Formula, Symmetry, Case, Method, Remark, Substitution energy [eV]
clinopyroxene MgGeO₃, -, "Pt on the Mg site (Pt_Mg) (site 1 of 2), 1 in 8", hybrid DFT (HSE06), -, 7.5
Ga₂PAs, No. 6, "S on the P site (S_P) (site 1 of 4), 1 in 8", hybrid DFT (HSE06), doubtful: it includes the strain energy of another functional's geometry, 0.9
α-MoB₂, -, "Se on the B site (Se_B), 1 in 16", r2SCAN+SOC, -, 5.6
CsRbAuP, Amm2, "Ge substituting for P (6-fold site), 1 in 8", DFT-PBEsol, -, 1.3
rutile GeO₂, -, "Pt on the Ge site (Pt_Ge), 1 in 8", hybrid DFT (HSE06), -, 3.6
Mo₆TlS₈, No. 148, "Se on the S site (Se_S) (3-fold site), 1 in 16", DFT (r2SCAN), -, 0.5
Sc₂Sn₃Bi, No. 141, "Zn on the Sn site (Zn_Sn) (next to 2 Bi, 6 Sc and 4 Sn), 1 in 12", DFT-PBEsol, doubtful: it relaxed to a cell whose proportions differ from the given one's by over 8%, 0.5
Ce2Si7, Cmmm, "Sn substituting for Si (4-fold site), 1 in 28", DFT (r2SCAN), -, 0.8
tetradymite-type Sb2SeTe2, -, "substitutional Lu impurity at the Sb site, substitution level 1/14", PET-OMat-S+D3(BJ) (machine-learned potential), -, -3.2
Hf₄S₃Se₄Te, No. 156, "Lu on the Hf site (Lu_Hf) (site 2 of 4), 1 in 12", rVV10, -, -0.1
InNbO₄, No. 13, "Li on the In site (Li_In), 1 in 8", DFT-PBEsol, doubtful: the cell isn't fully relaxed, 3.6
Ga8As3Sb5, Amm2, "Te substituting for Sb (site 3 of 4), 1 in 10", PET-OMat-S+D3(BJ) (machine-learned potential), -, -0.1